Calculated properties

When Ag₃Na₃K₂Se₄ in Cm is calculated with DFT-PBE (remark: doubtful), the hole effective mass (harmonic mean over directions) is 0.846 m_e.
When HfGeTi₂O₈ in Pmm2 (-2% equibiaxial strain in (001)) is calculated with r2SCAN+rVV10 (remark: doubtful), the hole effective mass (harmonic mean over directions) is 2.367 m_e.
We ran DFT-PBEsol on Sn₃Ge₂SiN₈ in C2/m (-1% strain applied along the [001] axis) (remark: doubtful) and found that its hole effective mass (harmonic mean over directions) is 0.941 m_e.
When TiSiC₂ in P3m1 is calculated with DFT-r2SCAN, the hole effective mass (harmonic mean over directions) is 0.389 m_e.
We ran GLLB-SC on SnGe₅N₈ in F4̄3m and found that its hole effective mass (harmonic mean over directions) is 0.966 m_e.
When Ge₃Si₃N₈ in P6̄ is calculated with DFT-PBEsol (remark: doubtful), the hole effective mass (harmonic mean over directions) is 4.517 m_e.
We ran DFT (LDA) on Mg2CdSnO4 in Pm and found that its hole effective mass (harmonic mean over directions) is 0.541 m_e.
When rutile-type magnesium hydride (at p = 4 GPa) is calculated with vdW-DF-C09, the hole effective mass (harmonic mean over directions) is 0.937 m_e.
We ran DFT-PBEsol on YSc2InN4 in P2/m (+0.5% uniaxial strain along [001]) and found that its hole effective mass (harmonic mean over directions) is 0.397 m_e, its strain energy per atom is 0.312 meV/atom and its axial stress under uniaxial loading (tensile positive) is 1.599 GPa.
When Ag₂BaS₂ in P3̄m1 is calculated with r2SCAN+D3(BJ), the hole effective mass (harmonic mean over directions) is 0.425 m_e.
We ran PBE+D3(BJ) on Sn₄Se₅S₃ in Cm (+3% strain applied along the [001] axis) and found that its hole effective mass (harmonic mean over directions) is 0.837 m_e, its strain energy per atom is 1.631 meV/atom and its axial stress under uniaxial loading (tensile positive) is 0.674 GPa.
We ran RPBE+D3 on ZnCdCaTe₃ in P3m1 and found that its hole effective mass (harmonic mean over directions) is 0.459 m_e.